DFT results

r²SCAN gives tetragonal Cr5SiB2 (I4/mcm, No. 140) an intermediate-to-maximum principal plasma frequency ratio of 1, a solar absorptance of a flat surface of 45 %, a light transmittance τv of a layer of thickness 10 nm under daylight illumination of 20 %, a plasmonic FOM (−Re ε/Im ε) at 350 nm of 0.00, a reflectivity R(λ = 350 nm) of 48 % and a polarization-dependent reflectance difference (350 nm) of 4 points.